Simulation summary

Compound & Space group & Case & Method & Result \\
\hline
CoSb2 & I4/mcm & - & PBEsol+SOC & density of states within about 0.2 eV of the Fermi level 0.870 states/eV per atom \\
ZrIn2Ga & I4/mmm & - & TPSS & density of states within about 0.2 eV of the Fermi level 0.311 states/eV per atom; mean Fermi velocity 7.048 10⁵ m/s \\
Ta$_{2}$WCo & Fm$\bar{3}$m & - & r²SCAN & density of states within about 0.2 eV of the Fermi level 0.515 states/eV per atom; mean Fermi velocity 4.105 10⁵ m/s; spin polarisation near the Fermi level 57.96 %; largest spin moment on one atom 1.447 μB \\
Ta$_{2}$GaC & R3m & - & r2SCAN+SOC & density of states within about 0.2 eV of the Fermi level 0.347 states/eV per atom; mean Fermi velocity 5.228 10⁵ m/s \\
SbGa$_{3}$P$_{2}$As$_{2}$ & P3m1 & at 4 GPa & r²SCAN & density of states within about 0.2 eV of the Fermi level 0.247 states/eV per atom \\
Mg$_{5}$Y & Cmmm & - & r²SCAN & density of states within about 0.2 eV of the Fermi level 0.547 states/eV per atom \\
ZrV$_{2}$Ru$_{3}$ & P4/mmm & - & HSE12s & density of states within about 0.2 eV of the Fermi level 0.475 states/eV per atom \\
Pt3Al & Pm-3m & +1.6% biaxial strain in the (110) plane, other dimensions held & r2SCAN-L & density of states within about 0.2 eV of the Fermi level 0.758 states/eV per atom; mean Fermi velocity 3.734 10⁵ m/s; energy relative to the unstrained cell 11.78 meV/atom; mean in-plane stress, positive in tension 7.432 GPa \\